Computed values

| crystal | symmetry | method | intensity reflection coefficient at 450 nm [%] | intensity reflection coefficient at 550 nm [%] | intensity reflection coefficient at 633 nm [%] | intensity reflection coefficient at 650 nm [%] |
|---|---|---|---|---|---|---|
| In₂Cu₉Zr | No. 166 | DFT (r2SCAN) | 58 | 67 | 67 | 67 |
| AlAg₅Pd₆ | No. 65 | DFT (r2SCAN) | 54 | 61 | 63 | 64 |
| WMo14Al | P4/mmm | DFT (r2SCAN) | 58 | 57 | 63 | 64 |
| Al₂CuNi₃Ti₂ | No. 156 | DFT (r2SCAN) | 53 | 55 | 56 | 55 |
| ScSe₃ | No. 63 | r2SCAN+rVV10 | 47 | 42 | 67 | 68 |
| AlAu₂Mg₈ | No. 44 | DFT (r2SCAN) | 75 | 75 | 70 | 70 |
| Al₅CoSc₃ | No. 38 | DFT (r2SCAN) | 51 | 53 | 54 | 54 |
| Cu₄La₃P₄O₂ | No. 139 | DFT (r2SCAN) | 46 | 42 | 34 | 33 |
| Ir₄ZrMg₃ | No. 123 | DFT (r2SCAN) | 52 | 61 | 58 | 57 |
| SnIn₃Ir₂Sr₂ | No. 8 | DFT (r2SCAN) | 45 | 46 | 53 | 55 |
| InMg₂Ge | No. 11 | DFT (r2SCAN) | 69 | 67 | 62 | 61 |
| AlInAg₂ | No. 123 | DFT (r2SCAN) | 69 | 78 | 79 | 80 |
| AuPdLaCa | No. 38 | DFT (r2SCAN) | 46 | 46 | 45 | 45 |
| Ru₆YAs₄ | No. 187 | DFT (r2SCAN) | 52 | 51 | 51 | 52 |
| Pt₃Pd₂Nb | No. 11 | DFT (r2SCAN) | 62 | 64 | 64 | 64 |
| Zn₅AuAg₄ | No. 123 | DFT (r2SCAN) | 58 | 58 | 85 | 89 |
| Rh₄CaNaGe₄ | No. 123 | DFT (r2SCAN) | 45 | 48 | 53 | 52 |
| Zn₁₁Y₃ | No. 71 | DFT (r2SCAN) | 58 | 56 | 62 | 63 |
| Zn₃AgMg | No. 11 | DFT (r2SCAN) | 74 | 72 | 72 | 72 |
| GaCo₆Fe | No. 187 | DFT (r2SCAN) | 65 | 63 | 63 | 64 |
| IrRh₂Mn | No. 123 | DFT (r2SCAN) | 69 | 70 | 73 | 73 |
| Pd₂RuLa₄ | No. 12 | DFT (r2SCAN) | 49 | 51 | 55 | 55 |
| Zn₂TiSc | No. 123 | DFT (r2SCAN) | 53 | 52 | 50 | 49 |
| Y3Ru2Ge7 | Cmmm | DFT (r2SCAN) | 52 | 51 | 52 | 51 |
| DyMn12 | I-4m2 | DFT (r2SCAN) | 46 | 46 | 49 | 50 |
| AgZrY | No. 63 | DFT (r2SCAN) | 54 | 56 | 57 | 57 |
| WCoRuIr | Pmmm | DFT (r2SCAN) | 65 | 68 | 69 | 69 |
| hexagonal ErSi₂ | - | DFT (r2SCAN) | 64 | 69 | 71 | 71 |
| AlPtRhMg | No. 216 | DFT (r2SCAN) | 39 | 52 | 56 | 55 |
| In2BiSb | P-4m2 | r2SCAN+rVV10 | 36 | 39 | 42 | 42 |
| Pt₇ZrSr₂Ge₃ | No. 119 | DFT (r2SCAN) | 49 | 55 | 57 | 57 |
| Ga₅PdBa₂ | No. 63 | DFT (r2SCAN) | 51 | 54 | 55 | 55 |